Calculations on WVS2Se2 (P1) with r2SCAN+D3(BJ) yield a unit-cell edge length a of 3.235 Å, a cell parameter along the b axis of 5.617 Å and a unit-cell parameter c of 12.79 Å.